Cs2MgI2Br2 in I4/mmm, No. 139 by HISS (remark: doubtful: it includes the strain energy of another functional's geometry) -> energy relative to the composition-weighted average of Cs2MgBr4 and Cs2MgI4 in their I4/mmm forms -19.00 meV/atom